DFT results

formula & space group & theory & change in equilibrium volume relative to rev-vdW-DF2 [%] \\
\hline
black P & Cmce & r2SCAN+rVV10 & 2.3 \\
Pd & Fm-3m & optB88-vdW & 2.1 \\